{"compound": "added Mg atom in a-Al₂O₃", "system": "charge +2, mean over cells' lowest sites", "method": "r2SCAN meta-GGA", "remark": "this method missed its lab check; a learned potential made the glass", "nearest-neighbour distance from Mg [angstrom]": 1.98}
{"compound": "wurtzite ZnO", "space_group": "P63mc", "system": "Sn on Zn's site next to a vacancy of Zn, charge 0", "method": "r2SCAN meta-GGA", "q_Bader(O) for one atom 1.5 Å from the defect center [e]": -1.23, "q_Bader(O) for one atom 1.6 Å from the defect center [e]": -1.27, "O Bader charge averaged over 2 atoms located 2.7 Å from the center of the defect [e]": -1.27, "Zn Bader charge averaged over 2 atoms located 2.9 Å from the center of the defect [e]": 1.26, "O Bader charge averaged over 2 atoms located 3.1 Å from the center of the defect [e]": -1.24, "q_Bader(O) for one atom 3.4 Å from the defect center [e]": -1.29}
{"compound": "Si0.5Ge0.5(100)-(2×1), with one H on each dimer atom", "system": "etch step (*Ge)(*GeH)(*Si)SiF + HF(g) + H2O(g) → (*GeH)(*Si)SiF2 + *GeH + H2O(g) (HF breaking the Si-Ge back bond, with H2O as the proton's relay), at the Si that starts bonded to F at 1.61, Si at 2.36, Ge at 2.39 and Ge at 2.46 Å, whose 2.39 Å bond breaks, 1.22 nm² cell", "method": "HSE06-D3(BJ)//r²SCAN+rVV10", "remark": "its k-points omit Γ, so the gap may be too wide; one random arrangement of the alloy", "calculated band gap of the thin slab before the reaction step, including surface states [eV]": 2.02, "vacuum-aligned HOMO level of the starting slab [eV]": -5.46, "slab LUMO energy vs. vacuum before the reaction step [eV]": -3.44, "calculated thin-slab band gap including surface states after the reaction step and removal of any gaseous product [eV]": 2.16, "highest occupied eigenvalue of the reacted slab, referenced to the vacuum level, with no gas-phase products present [eV]": -5.62, "lowest unoccupied orbital energy ε_LUMO of the slab relative to E_vac (post-step, any volatile product removed) [eV]": -3.45}
{"compound": "HCOOH on amorphous SiO₂ (4.1 F per nm²)", "system": "coverage 0.69 per nm², intact", "method": "r²SCAN+rVV10", "remark": "not checked against measurements; one small patch, and a learned potential made the glass; the surface is metastable, as it has a lower form", "binding energy to the surface (negative if bound) [eV]": -0.51}
{"compound": "β-Si₃N₄(0001) with surface group densities of 6.0 nm⁻² (OH) and 6.0 nm⁻² (NH)", "system": "reaction EtOH → OEt* + H* (by O-H scission, opening one of the surface's Si-N bonds; EtOH = ethanol), 1.50 nm² cell", "method": "HSE06-D3(BJ)//r²SCAN+rVV10", "remark": "not checked against measurements; the slab has a lower form", "reaction energy to the adsorbed products, relative to the separated reactants [eV]": 0.40}
{"compound": "titanium-doped HfO₂ in the polar Pca2_1 phase, Ti on 6.25% of cation sites", "system": "(001) film at -1% biaxial strain, one quasi-random Hf30Ti2O64 cell, single domain, axis 1 the long one and 3 along the polarization as counted from fluorite", "method": "r2SCAN meta-GGA", "remark": "not checked against measurements", "elastic stiffness constant C11 [GPa]": 407, "elastic stiffness constant C22 [GPa]": 417, "elastic stiffness constant C33 [GPa]": 419, "elastic stiffness constant C23 [GPa]": 138, "elastic stiffness constant C13 [GPa]": 114, "elastic stiffness constant C12 [GPa]": 160}
{"compound": "a-InGaZnO₄ (cooling rate 3 K/ps)", "system": "O atom (neighbours Zn at 1.95 Å (which has 4 O), In at 2.01 Å (4 O), In at 2.09 Å (5 O)), defect-free, quenched sample 2, 1 eV broadening, energy scale calibrated to ZnO's measured peak", "method": "LAK with a full core hole on r²SCAN geometries", "remark": "such values missed their lab check; a learned potential made the glass", "rising-edge energy at 0.25 Mb in the O K-edge absorption spectrum [eV]": 530.91, "centroid energy of the O K-edge absorption spectrum between 528 and 548 eV [eV]": 538.13, "O K-edge XAS peak position (1st of 2 peaks) [eV]": 532.5, "O K-edge NEXAFS peak energy (2nd peak out of 2) [eV]": 538.3}
{"compound": "gas-phase protolysis TiCpCl3 + CH3OH → Ti(CH3O)CpCl2 + HCl", "method": "r²SCAN-D4//ωB97X-D3(BJ)", "remark": "the same calculation in ωB97M-V missed its lab check on activation energies", "298 K activation enthalpy for the singlet channel measured from the separated-reactant asymptote [kJ/mol]": 20.9}
{"compound": "tungsten disilicide", "space_group": "I4/mmm, no. 139", "system": "substitutional Ru on the W site at a stacking fault on the (110) plane, with a shift of 1/4[1-11]", "method": "r2SCAN meta-GGA", "Q_Bader(Ru), site nearest the fault plane [e]": -0.69, "nearest-neighbor distance of Ru on the site nearest the fault plane [angstrom]": 2.558, "Bader charge of Ru far from the fault [e]": -0.65, "distance between Ru and its closest neighboring atom, far from the fault [angstrom]": 2.617, "relaxation volume far from the fault [Å^3]": -1.6}
{"compound": "a-TiO₂ (4.1 OH/nm²) bearing O-MoO₂Cl* from O-H* + MoO₂Cl₂ → O-MoO₂Cl* + HCl", "system": "reaction MoO2Cl* + H2 → MoHOCl(OH)*, 1.46 nm² cell, gas at 10 Pa", "method": "transition-state theory on r²SCAN+rVV10", "remark": "not checked against measurements; one patch of a glass that a learned potential made; the precursor's own reaction is doubtful; the product can fall back, so it assumes a further step that takes 1 s; with estimated vibrations", "log10 of the net turnover frequency in s⁻¹ at 150 °C, neglecting competing reactions": -15.5, "log10 of the net turnover frequency in s⁻¹ at 250 °C, neglecting competing reactions": -13.3, "log10 of the net turnover frequency in s⁻¹ at 350 °C, neglecting competing reactions": -13.1, "log10 of the net turnover frequency in s⁻¹ at 450 °C, neglecting competing reactions": -13.0}
{"compound": "wurtzite Al₀.₆₇Sc₀.₃₃N alloyed with Ga at 8.33% of the cation sites", "system": "stress-free, one quasi-random Al28Sc16Ga4N48 cell", "method": "r2SCAN meta-GGA", "remark": "the same calculation in r2SCAN+rVV10 missed its lab check", "in-plane optical dielectric constant (perpendicular to c)": 5.04, "extraordinary component of the high-frequency dielectric tensor, E ∥ c": 5.28}
{"compound": "dissociation of adsorbed CH₂CH(CH₂)O into adsorbed CH₂CHCH₂ and O on Mo(111)", "method": "RPBE//rev-vdW-DF2", "reaction barrier measured from the adsorbed reactant [eV]": 0.36}
{"compound": "w-GaN with 18.8% Ti and 6.25% compensating vacancies on the cation sublattice", "system": "stress-free, one quasi-random Ga36Ti9N48 cell, uniform polarization reversal through the layered hexagonal structure", "method": "DFT-LDA", "remark": "not checked against measurements", "ferroelectric switching energy barrier [meV per formula unit]": 262.4, "end-point energy difference of the switching path (final minus initial) at fixed dopant arrangement [meV per formula unit]": 26.1, "ferroelectric polarization Ps along c, half of the total reversal 2P_s [μC/cm2]": 132.6}
{"compound": "(110) surface of silicon with every outermost atom terminated by a single hydrogen atom", "system": "etch step (*Si)(*SiH)2SiCl + HCl(g) → (*Si)(*SiH)SiCl2 + *SiH2 (HCl breaking the Si-Si chain bond), 1.25 nm² cell", "method": "transition-state theory on r²SCAN+rVV10", "remark": "this method missed its lab check on barriers", "log10(r/s⁻¹) for barrier crossing per vacant site from the gas at 1 Torr and 25 °C": -27.8, "log10(r/s⁻¹) for barrier crossing per vacant site from the gas at 1 Torr and 250 °C": -14.6, "log10(r/s⁻¹) for barrier crossing per vacant site from the gas at 1 Torr and 600 °C": -7.4, "log10 of the elementary-step rate constant in s⁻¹ from the adsorbed state at T = 25 °C": -21.5, "log10 of the elementary-step rate constant in s⁻¹ from the adsorbed state at T = 250 °C": -7.2}
{"compound": "gas-phase protolysis CoCp(CO)2 + HI → CoI(CO)2 + CpH", "method": "r²SCAN-D4//ωB97X-D3(BJ)", "remark": "the same calculation in ωB97M-V missed its lab check on activation energies", "enthalpy of activation at 298 K (triplet pathway, from separated reactants) [kJ/mol]": 88.5}
{"compound": "gas-phase ion-pair formation e⁻ + Mo(NMe2) → Mo⁺ + NMe2⁻ + e⁻", "method": "ωB97M-V//ωB97X-D3(BJ)", "remark": "not checked against measurements", "minimum energy thermochemically required for the reaction at 0 K [eV]": 8.63}
{"compound": "interstitial H near the interface of SiO2 on the polar faces of 4H-SiC", "system": "1.6 Å into the amorphous SiO2 from interface 1, the Si face, (0001), of 4H-SiC against SiO2, bonded to 1 O at charge +1, bonded to 1 Si at charge -1", "method": "HISS", "remark": "one site in one model; a metastable level in HSE06; the H stays a proton, with its electrons on the stack's own atoms; its depth differs with its charge; the same calculation in HSE06 missed its lab check", "Fermi level above the 4H-SiC VBM at which charge states 0 and -1 have equal formation energy [eV]": 2.14}
{"compound": "sinoite (disilicon dinitride oxide)", "system": "B-H pair (B_Si–Hᵢ), charge 0, atom: O with 1 H at 0.96 Å and 1 Si at 1.64 Å, 1.0 Å from the defect", "method": "r2SCAN meta-GGA", "ground-state Bader charge of O [e]": -1.46, "shift in the QTAIM atomic charge of O from its value in the defect-free crystal [e]": 0.18}
{"compound": "initially bare MgO(100) after substitution of 5.7 O per nm², each by 2 Cl", "system": "removal of one surface atom as MgCl2(g), 1.41 nm² cell", "method": "HSE06//r²SCAN+rVV10", "remark": "not checked against measurements; a rebuilt layer, which a real surface needn't reach; an upper bound", "removal energy at the easiest site found, with any ligands taken from the surface [eV]": 2.40}
{"compound": "wurtzite Al0.75Sc0.25N with Ga on 16.7% of the cation sites", "system": "(0001) film at -1% biaxial strain, one quasi-random Al28Sc12Ga8N48 cell, uniform polarization reversal through the layered hexagonal structure", "method": "DFT (PBEsol)", "ferroelectric polarization Ps along c, half of the total reversal 2P_s [μC/cm2]": 124.2}
{"compound": "pair of neutral C and Sc atoms in vacuum", "system": "lowest electronic state found, spin-unrestricted", "method": "scalar-relativistic r²SCAN", "expectation value of S² at a separation of 1.4 Å": 0.75, "expectation value of S² at a separation of 1.5 Å": 0.76}
{"compound": "S atom elimination from MnS₂ upon gas-phase electron capture to leave the MnS⁻ anion", "method": "CCSD(T)//ωB97X-D3(BJ)", "remark": "not checked against measurements; a ground state's spin is unsure", "minimum energy thermochemically required for the reaction at 0 K [eV]": 0.92}
{"compound": "gas-phase dissociative electron attachment e⁻ + ZnMeCl → ZnCl⁻ + CH3", "method": "r²SCAN-D4//ωB97X-D3(BJ)", "remark": "not checked against measurements", "minimum energy thermochemically required for the reaction at 0 K [eV]": 0.96}
{"compound": "gaseous BiPh", "system": "name: phenylbismuth", "method": "ωB97X-D3(BJ)", "zero-point energy [eV]": 2.454}
{"compound": "[Mn(H₃SiO₄)(H₂O)₅]⁺ in aqueous solution", "system": "octahedral, sextet, ligand bound by 1 O, protonated at O ×3; ligand, in any protonation state: silicate", "method": "ωB97M-V/SMD//B3LYP-D4 with no outer waters", "Mn partial atomic charge (IAO) [e]": 1.45, "intrinsic atomic orbital (IAO) charge of the H₃SiO₄ ligand [e]": -0.74, "mean net charge per inner-sphere water molecule in the intrinsic atomic orbital basis [e]": 0.06, "IAO charge on the most positive H [e]": 0.431, "spin density condensed to the manganese atom": 4.79}
{"compound": "pair of neutral Mg and Fe atoms in vacuum", "system": "lowest electronic state found, spin-unrestricted", "method": "scalar-relativistic MP2", "remark": "unlike r2SCAN's", "net number of unpaired spins at a separation of 1 Å": 0.00, "net number of unpaired spins at a separation of 1.1 Å": 0.00, "net number of unpaired spins at a separation of 1.4 Å": 4}
{"compound": "molybdenum mononitride", "space_group": "Pnma, no. 62", "system": "vacancy-mediated migration of Ti, on Mo's site, paired with a vacancy of Mo, axes b < c < a", "method": "optB86b-vdW on r²SCAN geometries", "remark": "not checked against measurements; the perfect host can distort, which makes this less sure", "impurity–vacancy binding energy (positive if attractive) [eV]": 0.10}
{"compound": "bixbyite In2O3", "space_group": "Ia-3", "system": "Si on In's site, S6-symmetric In site, charge +1, no free-carrier scattering, 1e20 defects/cm³", "method": "r²SCAN + T-matrix and Boltzmann transport", "remark": "this method missed its lab check on dopants that give free carriers; the defect's scattering is probably a little low", "decrease in the lattice contribution to the thermal conductivity at 300 K [%]": 8.2, "additional thermal resistivity at 300 K [m K/kW]": 6.6}
{"compound": "an isolated pair of neutral N and La atoms", "system": "lowest electronic state found, head-on collision, by centre-of-mass energy", "method": "scalar-relativistic LDA", "remark": "not checked against measurements", "minimum approach distance at an energy of 1000 eV [angstrom]": 0.4574, "minimum approach distance at an energy of 3000 eV [angstrom]": 0.2963}
{"compound": "gas-phase ion-pair formation e⁻ + Mo(CO)5(PMe3) → Mo(CO)5⁻ + PMe3⁺ + e⁻", "method": "r²SCAN-D4//ωB97X-D3(BJ)", "remark": "not checked against measurements", "minimum energy thermochemically required for the reaction at 0 K [eV]": 7.35}
{"compound": "gaseous SiOF", "system": "name: fluorooxosilicon", "method": "PBE0-D3(BJ)//ωB97X-D3(BJ)", "remark": "not checked against measurements", "vertical ionization energy [eV]": 11.02, "VEA [eV]": 2.49, "adiabatic electron affinity [eV]": 2.80, "vertical electron detachment energy of the anion [eV]": 3.10}
{"compound": "hydroxylated (1̄11) face of monoclinic-phase HfO₂ bearing 2.3 terminal and 2.3 bridging OH groups per square nanometer", "system": "Hf atom (in C5H5Hf; bonded to 5 C, and to 3 O of the surface) of the adsorbed product of the step O-H* + (O)2Hf(C5H5)(NMe2)* → (O)3Hf(C5H5)* + HNMe2 (earlier: HfCp(NMe2)3 binds at O-H and loses NMe2 as HNMe2, then the grafted group loses NMe2 as HNMe2 to another O-H), coverage 0.76 per nm²", "method": "r²SCAN on r²SCAN+rVV10 geometries", "remark": "the product may have lower forms", "Bader charge on Hf in the ground state [e]": 2.40, "Bader charge of Hf with the core hole (hole charge included) [e]": 2.46, "screening electrons gained by the adsorbate with the core hole (Bader count, which overstates charge transfer)": 0.58}